Calculations on AgGa2AsSe2 (I-4m2) (at 300 K) with r2SCAN+rVV10 yield a grain-interior phonon thermal conductivity parallel to a at 100 nm grain size of 1.9 W/mK, a κL ∥ b (within one 100 nm grain) of 1.9 W/mK and a lattice thermal conductivity κL of an individual 100 nm crystallite along the c axis of 0.52 W/mK. Calculations on CaMg2SbN (P4/mmm, tetragonal) (T = 600 K) with r2SCAN yield a grain-interior phonon thermal conductivity parallel to a at 100 nm grain size of 2.5 W/mK, a κL ∥ b (within one 100 nm grain) of 2.5 W/mK and a lattice thermal conductivity κL of an individual 100 nm crystallite along the c axis of 1.7 W/mK. Calculations on RbNd2CuS4 (Cmcm, orthorhombic) (T = 600 K) with r2SCAN yield a grain-interior phonon thermal conductivity parallel to a at 100 nm grain size of 1.3 W/mK, a κL ∥ b (within one 100 nm grain) of 0.71 W/mK and a lattice thermal conductivity κL of an individual 100 nm crystallite along the c axis of 0.83 W/mK. With r2SCAN, we obtain for Sr3Ta6Si4O26 (P-62m, hexagonal) (T = 300 K) a grain-interior phonon thermal conductivity parallel to a at 100 nm grain size of 1.1 W/mK, a κL ∥ b (within one 100 nm grain) of 1.1 W/mK and a lattice thermal conductivity κL of an individual 100 nm crystallite along the c axis of 2.1 W/mK.